Computed values

At the r2SCAN level, the (010) YSc<sub>2</sub>InAlN<sub>5</sub> surface (Imm2) (6.9 Å film) shows an average nearest-neighbour interatomic distance of 2.190 Å, a distance between the top and bottom atomic planes of the slab of 4.736 Å and a shortest interatomic contact of 2.037 Å.